Within HSE06 with spin-orbit coupling where it matters, averaged at 300 K, over all directions, Pb₂CdS₃ (space group #164) (carriers: both) is found to have a mean hole mass in HSE06 of 0.38 mₑ.
The (10-10) surface of KTaSe3 (space group P63/mmc) was studied in r2SCAN+rVV10, where its surface energy equals 0.22 J/m2.